HSE06 predicts that HfZr3Si2C6 (#156) has a calculated energy band gap of 1.21 eV.
r2SCAN+rVV10 predicts that PtS2O8 (C2/m) (remark: doubtful: two programs disagree under rev-vdW-DF2) has a lattice constant b of 6.494 Å.
AM05 gives Sc4Sb3Se (Pmm2) (remark: doubtful: it includes the strain energy of another functional's geometry) a formation energy per atom of -1.13 eV/atom.
r2SCAN+D3(BJ) predicts that magnesium lithium phosphide (MgLi4P2) (#65) has a crystal density of 1.706 g cm⁻³, a mean nearest-neighbour (NN) spacing of 2.413 Å, a unit-cell parameter a of 3.827 Å, a lattice constant b of 15.09 Å, a lattice constant c of 3.845 Å and a ⟨dNN⟩ (Mg site, 16-fold coordination) of 3.048 Å.